Task: estimate the HSE06 ΔSCF on r²SCAN+rVV10 geometries result for a Si atom (bonded to 2 C and 2 Cl, and to O of the surface) of intact adsorbed SiMe2Cl2 on amorphous HfO2 with a surface OH density of 6.7 nm⁻² (coverage 0.84 × 10¹⁴ cm⁻²) (remark: its lab check passed, but had no case like this; one small patch, and a learned potential made the glass; at best metastable, as a reacted form is lower; a bond of the surface opens).
Answer: Si 2p3/2 BE (vs. E_vac of the adsorbate-free surface, one-point calibration to experiment) 106.48 eV

Task: estimate the PBEsol ΔSCF on r²SCAN+rVV10 geometries result for a Si atom (in C6H15O6Si; bonded to 3 O, and to O of the surface) of the adsorbed product of the step O-Si(OEt)3* + O3 → O-Si(OEt)2(OCHMe-OOOH)* (earlier: Si(OEt)4 binds at O-H and loses OEt as EtOH) on α-cristobalite SiO2(101) with 4.9 single silanols per nm² (coverage 0.61 per nm²) (remark: its lab check passed, but had no case like this; the product may have lower forms).
Answer: Si 2p3/2 BE (vs. E_vac of the adsorbate-free surface, one-point calibration to experiment) 108.48 eV and binding energy offset of the silicon 2p3/2 photoemission peak from the substrate's own peak 0.08 eV

Q: What does HSE06 ΔSCF on r²SCAN+rVV10 geometries give for a surface Si atom (bonded to 4 Si, and to Cu of the adsorbate; 1.1 Å below the adsorbate-free surface's top heavy atom) beside the adsorbed product of the step Si-H* + Cu(dmap)2 → Si-Cu(dmap)* + Hdmap (dmap = 1-dimethylamino-2-propoxo) on hydrogen-passivated Si(100)-2×1 surface with a single H on every dimer atom (coverage 0.85 × 10¹⁴ cm⁻²) (remark: its lab check passed, but had no case like this; the product may have lower forms)?
A: The Si 2p3/2 BE (vs. E_vac of the adsorbate-free surface, one-point calibration to experiment) is 104.13 eV and the binding energy offset of the silicon 2p3/2 photoemission peak from the substrate's own peak is 0.22 eV.

Q: What does HSE06 ΔSCF on r²SCAN+rVV10 geometries give for a surface Si atom (bonded to 3 N, and to Cl of the adsorbate; 0.4 Å above the adsorbate-free surface's top heavy atom; Si-N 1.68 to 1.73 Å, Si-adsorbate Cl 2.20 Å) beside reacted ZrCl4 (split into Cl2Zr (on N and Si) and 2 × Cl (on Si)) on clean β-Si3N4(10-10) surface (coverage 0.76 × 10¹⁴ cm⁻²) (remark: its lab check passed, but had no case like this; other products may be lower)?
A: The Si 2p3/2 BE (vs. E_vac of the adsorbate-free surface, one-point calibration to experiment) is 108.73 eV and the binding energy offset of the silicon 2p3/2 photoemission peak from the substrate's own peak is 1.30 eV.

Q: What does r²SCAN ΔSCF on r²SCAN+rVV10 geometries give for a Si atom (in Cl3Si; bonded to 3 Cl, and to N of the surface) of reacted SiCl4 (split into Cl3Si (on Ga and N) and Cl (on Ga)) on pristine GaN(10-10) (coverage 1.01 × 10¹⁴ cm⁻²) (remark: its lab check passed, but had no case like this; other products may be lower)?
A: The Si 2p3/2 BE (vs. E_vac of the adsorbate-free surface, one-point calibration to experiment) is 108.26 eV.

Task: estimate the HSE06 ΔSCF on r²SCAN+rVV10 geometries result for a surface Si atom (bonded to Si and 2 Ge, and to O of the adsorbate; 2.7 Å below the adsorbate-free surface's top heavy atom) beside intact adsorbed O2 on (2×1)-reconstructed Si0.5Ge0.5(100) with each dimer atom capped by a single Cl (coverage 0.82 × 10¹⁴ cm⁻²) (remark: one random arrangement of the alloy; at best metastable, as a reacted form is lower; a bond of the surface opens).
Answer: Si 2p3/2 BE (vs. E_vac of the adsorbate-free surface, one-point calibration to experiment) 106.03 eV and binding energy offset of the silicon 2p3/2 photoemission peak from the substrate's own peak 0.60 eV

Task: estimate the r²SCAN ΔSCF on r²SCAN+rVV10 geometries result for a surface Si atom (bonded to 4 Ni and Si, and to Ti of the adsorbate; 0.1 Å below the adsorbate-free surface's top heavy atom) beside reacted TiBr4 (split into Br3Ti (on Ni and Si) and Br (on Si)) on bare, unpassivated NiSi(010) (space group No. 62, Pnma setting, b shortest) (coverage 0.89 × 10¹⁴ cm⁻²) (remark: its lab check passed, but had no case like this; the thin slab distorts; the surface is metastable, as it has a lower form; other products may be lower).
Answer: Si 2p3/2 core-level binding energy (CLBE, Fermi-level reference, aligned to one measured peak) 99.03 eV, binding energy offset of the silicon 2p3/2 photoemission peak from the substrate's own peak -0.54 eV, initial-state part of BE(Si 2p3/2) − BE(substrate Si 2p3/2) -0.48 eV and final-state component of the Si 2p3/2 CLS (referenced to the substrate line) -0.06 eV

Task: estimate the HSE06 ΔSCF on r²SCAN+rVV10 geometries result for a Si atom (in C3H9OSi; bonded to O and 3 C) of reacted SiMe3(OH) (split into C3H9OSi (on Zr) and H (on O)) on bare, unpassivated (-111) surface of the monoclinic polymorph of ZrO2 (coverage 0.75 × 10¹⁴ cm⁻²) (remark: its lab check passed, but had no case like this; other products may be lower).
Answer: Si 2p3/2 BE (vs. E_vac of the adsorbate-free surface, one-point calibration to experiment) 105.43 eV

Task: estimate the PBEsol ΔSCF on r²SCAN+rVV10 geometries result for a surface Si atom (bonded to Si and 4 Ti, and to Ti of the adsorbate; level with the adsorbate-free surface's top heavy atom; one of 2 alike) beside intact adsorbed Ti(NMe2)4 on bare C54-TiSi2(001) (coverage 0.64 per nm²) (remark: its lab check passed, but had no case like this; the thin slab distorts; the surface is metastable, as it has a lower form; partly dissociated, with a bond stretched by over 18%).
Answer: Si 2p3/2 core-level binding energy (CLBE, Fermi-level reference, aligned to one measured peak) 99.20 eV and binding energy offset of the silicon 2p3/2 photoemission peak from the substrate's own peak 0.04 eV

Task: estimate the HSE06 ΔSCF on r²SCAN+rVV10 geometries result for a Si atom (in H2ISi; bonded to 2 H and I, and to O of the surface) of reacted SiH2I2 (split into H2ISi (on O and Zn) and I (on Zn)) on unfunctionalized (10-10) face of ZnO in the wurtzite structure (coverage 0.75 × 10¹⁴ cm⁻²) (remark: its lab check passed, but had no case like this; other products may be lower).
Answer: Si 2p3/2 BE (vs. E_vac of the adsorbate-free surface, one-point calibration to experiment) 107.13 eV

Task: estimate the PBEsol ΔSCF on r²SCAN+rVV10 geometries result for a surface Si atom (bonded to 4 Co and Si, and to Ti of the adsorbate; 1.5 Å below the adsorbate-free surface's top heavy atom) beside reacted TiBr4 (split into Br3Ti (on Co and Si) and Br (on Co and Si)) on Si-terminated bare CoSi2(111) surface (outermost trilayer Si-Co-Si) (coverage 0.91 × 10¹⁴ cm⁻²) (remark: its lab check passed, but had no case like this; other products may be lower).
Answer: Si 2p3/2 core-level binding energy (CLBE, Fermi-level reference, aligned to one measured peak) 99.70 eV and binding energy offset of the silicon 2p3/2 photoemission peak from the substrate's own peak 0.12 eV

Q: What does r²SCAN ΔSCF on r²SCAN+rVV10 geometries give for a Si atom (bonded to 3 O and C) of intact adsorbed Si(nPr)(OMe)3 on Ru(0001)-(2×2) with 0.25 ML of O in hcp sites (coverage 0.57 × 10¹⁴ cm⁻²) (remark: its lab check passed, but had no case like this)?
A: The Si 2p3/2 core-level binding energy (CLBE, Fermi-level reference, aligned to one measured peak) is 102.25 eV.

Q: What does PBEsol ΔSCF on r²SCAN+rVV10 geometries give for a Si atom (in a molecule with no bond to the surface; bonded to N and 3 C) of intact adsorbed SiMe3(NEt2) on amorphous Al2O3 with a surface OH density of 7.2 nm⁻² (coverage 0.90 × 10¹⁴ cm⁻²) (remark: its lab check passed, but had no case like this; one small patch, and a learned potential made the glass; the surface is metastable, as it has a lower form)?
A: The Si 2p3/2 BE (vs. E_vac of the adsorbate-free surface, one-point calibration to experiment) is 105.61 eV.

Q: What does PBEsol ΔSCF on r²SCAN+rVV10 geometries give for a Si atom (in C4H12N2Si; bonded to 2 N, and to O and Ir of the surface) of reacted SiH2(NMe2)2 (split into C4H12N2Si (on Ir and O), H (on O) and H (on Ir)) on (2×2) phase of fcc-site O on Ir(111) at 1/4 ML coverage (coverage 0.98 × 10¹⁴ cm⁻²) (remark: its lab check passed, but had no case like this; other products may be lower)?
A: The Si 2p3/2 core-level binding energy (CLBE, Fermi-level reference, aligned to one measured peak) is 100.79 eV.